Simulation summary

Formula & Symmetry & Case & Method & Remark & Result & measured \\
\hline
RbAlCl4 & Pnma & - & r²SCAN+rVV10 & - & V/N 29.1 Å³/atom & - \\
Ca4As2O & No. 62 & - & r²SCAN+rVV10 & - & net magnetic moment μ 0.00 μ_B/atom & - \\
α-selenium dioxide & - & - & r²SCAN+rVV10 & - & self-trapped hole (STH) level above Ev 1.45 eV; self-trapped hole (STH) binding energy 0.37 eV & - \\
trimolybdenum phosphide & No. 121 & - & r²SCAN+rVV10 & - & net magnetic moment μ 0.00 μ_B/atom & - \\
Ba4SiTe2 & No. 122 & - & DFT (r2SCAN) & - & ΔEf -1.38 eV per atom & - \\
MnGd15O24 & No. 5 & - & DFT (r2SCAN) & - & calculated density 7.50 g/cm^3; energy above the convex hull of competing phases 45 meV/atom; cohesive energy 6.88 eV per atom & - \\
MgNiTi3SnO10 & P2/m & - & hybrid DFT (HSE06) & - & calculated energy band gap 3.45 eV & - \\
TiHf2KN4 & No. 166 & - & DFT (r2SCAN) & - & calculated density 8.19 g/cm^3; cohesive energy 6.29 eV per atom; DOS at EF 0.265 per eV per atom & - \\
Fe2Pt3Al & P2/m & (20-1) surface & DFT (r2SCAN) & - & workfunction 4.95 eV & - \\
Nb3Ti8SbO26 & No. 10 & - & hybrid DFT (HSE06) & - & calculated energy band gap 3.81 eV & - \\
Pt3Ba3Li3Cs & No. 129 & - & r²SCAN+rVV10 & - & ΔEf -0.51 eV per atom & - \\
In2PtPd & No. 123 & - & DFT (r2SCAN) & - & V/N 17.6 Å³/atom & - \\
Mn11ScGe11O33(BO3) & P1 & - & r²SCANh & the magnetic order is undecided & net magnetic moment μ 0.08 μ_B/atom & - \\
Zn2PI & No. 122 & - & DFT (r2SCAN) & - & V/N 25.7 Å³/atom & - \\
tri-α-PbO2-type zinc tantalate & - & - & DD-r²SCANH with spin-orbit coupling & - & Eg^dir − Eg (DD-r2SCANH) 0.10 eV & - \\
LaNi5 & P6/mmm & (11-20) surface & DFT (LDA) & - & workfunction 4.12 eV & LaNi5 (phase not stated): work function 3.47 eV (1200 to 1450 K, thermionic, at maximum emission current, thermionic emission) \\
elpasolite CrKCs2F6 & - & - & r²SCAN+U & the magnetic order is undecided & net magnetic moment μ 0.30 μ_B/atom & - \\
In14N9 & No. 119 & - & r²SCAN+rVV10 & - & energy above the convex hull of competing phases 38 meV/atom; DOS at EF 0.11 per eV per atom & - \\
Zn7Ga2Ge3O16 & P2 & interstitial H & the study of a defect in DD-RSH-CAM (with r²SCAN's lattice and size correction) & - & EC − ED of interstitial hydrogen (DD-RSH-CAM) 0.44 eV; acceptor charge transition level (CTL) of the defect above EV in DD-RSH-CAM 4.90 eV; depth of the deepest CTL from the closest band edge (DD-RSH-CAM functional) 0.44 eV; DD-RSH-CAM formation energy of H_i⁺ at the VBM referenced to H2 gas -2.60 eV & - \\
Al2PtFe2 & No. 139 & - & DFT (r2SCAN) & - & V/N 13.1 Å³/atom & - \\
Pt2ZnAl & P21 & (10-2) surface & r²SCAN+rVV10 & - & workfunction 4.95 eV & - \\
TiBaN2 & No. 61 & - & DFT (r2SCAN) & - & modulus of rigidity (G) 42 GPa; Young's modulus 110 GPa & - \\
Y7Ir16O48B & No. 157 & - & hybrid DFT (HSE06) & - & calculated energy band gap 0.26 eV & - \\
Hf5C3Te & No. 189 & - & DFT (r2SCAN) & - & net magnetic moment μ 0.00 μ_B/atom & - \\
ordered In0.25Al0.75N & No. 8 & - & hybrid DFT (HSE06) & - & calculated direct gap Eg^dir 3.51 eV; calculated fundamental gap including spin–orbit effects 3.51 eV & - \\
TaGaCa2O6 & No. 14 & - & DFT (r2SCAN) & - & net magnetic moment μ 0.00 μ_B/atom & - \\
ZnCu3LiSi2S7 & No. 9 & - & hybrid DFT (HSE06) & - & V/N 18.4 Å³/atom & - \\
lutetium oxyhydroxide & No. 62 & - & DFT (r2SCAN) & - & ΔEf -2.82 eV per atom & - \\
Y4Si3 & I-43d & - & r²SCAN+rVV10 & - & V/N 24.1 Å³/atom & - \\
Mg3Sb2As2O6F6 & No. 42 & - & r²SCAN+rVV10 & - & net magnetic moment μ 0.00 μ_B/atom & - \\
Pt12Th & No. 71 & - & DFT (r2SCAN) & - & calculated density 19.23 g/cm^3; energy above the convex hull of competing phases 57 meV/atom; cohesive energy 6.04 eV per atom; DOS at EF 0.87 per eV per atom & - \\
Zn7Cu3Ni12RbTe2 & No. 123 & - & DFT (r2SCAN) & - & bulk modulus K 86 GPa & - \\